Simulation summary

[LAK ΔSCF on r2SCAN geometries] amorphous InGaZnO4 cooled from the melt at 270 K/ps, Zn atom (neighbours O at 1.90, 1.97 and 2.10 Å; H at 1.62 Å; nearest metal Zn at 2.83 Å; 1.62 Å from the defect) at an O vacancy holding two H (charge 0; as two H on metals; the missing O was bonded to 3 Zn; nearest metals Zn at 1.6 Å, Zn at 2.1 Å, Zn at 2.3 Å, Zn at 3.1 Å and In at 3.7 Å) (remark: not checked against measurements; a learned potential made the glass): zinc 2p core-level binding energy minus its mean value in the film without defects = 0.05 eV